Calculated properties

Within r2SCAN-D4/SMD//B3LYP-D4, the aqueous cleavage of the Si-O bond of Si(OH)3-OB(OH)2 (a cluster model of borosilicate glass) by HF with H3PO4 (3 further explicit waters, etchant at 1 mol/L, its parts already together, associative path) (remark: this method missed its lab check) is found to have a Gibbs energy ΔG of the post-reactive complex relative to the reactants at infinite separation (25 °C) of -13.4 kJ mol⁻¹. the aqueous cleavage of the Si-As bond of SiF3-AsH2 (a cluster model of arsenic-doped silicon) by HF (3 further explicit waters, etchant at 1 mol/L, associative path) was studied in ωB97M-V/C-PCM//B3LYP-D4 (remark: this method missed its lab check; a structure keeps a stray imaginary mode), where its Gibbs energy ΔG of the post-reactive complex relative to the reactants at infinite separation (25 °C) equals -67.1 kJ mol⁻¹. the cleavage of the Si–O bond by H3PO4 in water for the Si(OH)3-OSi(OH)3 cluster model of SiO2 (1 further explicit water, etchant at 1 mol/L, associative path) was studied in LC-ωPBE-D3(BJ)/SMD//B3LYP-D4 (remark: this method missed its lab check), where its Gibbs energy ΔG of the post-reactive complex relative to the reactants at infinite separation (25 °C) equals 18.8 kJ mol⁻¹. the cleavage of the Hf–O bond by aqueous HF2⁻ in the Hf(OH)3-OHf(OH)3 cluster model of HfO2 (6 further explicit waters, etchant at 1 mol/L, a path on which the metal first binds the new group) was studied in r2SCAN-D4/SMD//B3LYP-D4 (remark: this method missed its lab check; includes the metal's uptake of water; the metal may hold too few waters; forms with a further bridge, which can be much lower, were left out), where its Gibbs energy ΔG of the post-reactive complex relative to the reactants at infinite separation (25 °C) equals -165.2 kJ mol⁻¹. the cleavage of the In–N bond by aqueous OH⁻ in the InCl2(H2O)-NH2 cluster model of InN (3 further explicit waters, etchant at 1 mol/L, hydrolysis) was studied in r2SCAN-D4/SMD//B3LYP-D4 (remark: this method missed its lab check; includes the metal's uptake of water; the metal may hold too few waters), where its Gibbs energy ΔG of the post-reactive complex relative to the reactants at infinite separation (25 °C) equals -25.5 kJ mol⁻¹. the cleavage of the In–N bond by aqueous HF2⁻ in the In(OH)F(H2O)-NHIn(OH)2(H2O) cluster model of InN (3 further explicit waters, etchant at 1 mol/L, a path on which the metal first binds the new group) was studied in r2SCAN-D4/SMD//B3LYP-D4 (remark: this method missed its lab check; includes the metal's uptake of water; the metal may hold too few waters; forms with a further bridge, which can be much lower, were left out), where its Gibbs energy ΔG of the post-reactive complex relative to the reactants at infinite separation (25 °C) equals -87.3 kJ mol⁻¹. the aqueous cleavage of the Si-N bond of Si(NH2)3-N(SiH3)2 (a cluster model of silicon nitride) by water (helped by acetic acid) (3 further explicit waters, etchant at 1 mol/L, associative path) was studied in ωB97M-V/C-PCM//B3LYP-D4 (remark: this method missed its lab check), where its Gibbs energy ΔG of the post-reactive complex relative to the reactants at infinite separation (25 °C) equals -67.2 kJ mol⁻¹. Within DLPNO-CCSD(T)/CBS//B3LYP-D4 plus ωB97M-V/SMD solvation, the aqueous cleavage of the Si-Si bond of SiH(NH2)2-SiH3 (a cluster model of silicon-rich nitride) by F⁻ (3 further explicit waters, etchant at 1 mol/L, associative path) (remark: this method missed its lab check) is found to have a Gibbs energy ΔG of the post-reactive complex relative to the reactants at infinite separation (25 °C) of -74.9 kJ mol⁻¹.